{"compound": "double perovskite Cs2AgInF6", "method": "PET-MAD-S 1.6 (machine-learned potential)", "cell volume per atom [A^3/atom]": 19}
{"compound": "chalcopyrite ZnSiAs2", "method": "DFT (PBEsol)", "cell volume per atom [A^3/atom]": 21}
{"compound": "NbW", "space_group": "Cmmm", "method": "DFT (PBEsol)", "cell volume per atom [A^3/atom]": 16}
{"compound": "WV2MoO10", "space_group": "P-4", "method": "LAK", "remark": "doubtful", "cell volume per atom [A^3/atom]": 14}
{"compound": "HgMgZn4S4Se2", "space_group": "Cm", "method": "PET-OMAD-S (machine-learned potential)", "cell volume per atom [A^3/atom]": 22}
{"compound": "Mg3Cd4Hg2Zn3S12", "space_group": "P31m", "method": "DFT (PBEsol)", "cell volume per atom [A^3/atom]": 23}
{"compound": "NbWMo", "space_group": "Fmm2", "method": "PET-OMat-S (machine-learned potential)", "cell volume per atom [A^3/atom]": 17}
{"compound": "Hf4SnGeSi2O16", "space_group": "P-4m2", "method": "DFT (PBEsol)", "cell volume per atom [A^3/atom]": 12}
{"compound": "Sc2GeSiO7", "space_group": "Cm", "method": "SevenNet-0+D3(BJ) (machine-learned potential)", "cell volume per atom [A^3/atom]": 12}
{"compound": "CuAgBr2", "space_group": "R3m", "method": "PET-OMAD-S (machine-learned potential)", "cell volume per atom [A^3/atom]": 25}
{"compound": "Cs4As3Cl3", "space_group": "Cm", "method": "DFT (PBEsol)", "cell volume per atom [A^3/atom]": 40}
{"compound": "Ta2CN", "space_group": "P4/mmm", "method": "PET-OMAD-S (machine-learned potential)", "cell volume per atom [A^3/atom]": 11}
{"compound": "In2CTe", "space_group": "R3m", "method": "DFT (PBEsol)", "cell volume per atom [A^3/atom]": 24}
{"compound": "Sn2Si3Ge5", "space_group": "C2", "method": "DFT (PBEsol)", "cell volume per atom [A^3/atom]": 24}
{"compound": "CoCuSn2", "space_group": "P-3m1", "method": "MACE-MPA-0 (machine-learned potential)", "cell volume per atom [A^3/atom]": 18}
{"compound": "InAlPAs", "space_group": "P3m1", "method": "PET-OMat-S (machine-learned potential)", "cell volume per atom [A^3/atom]": 25}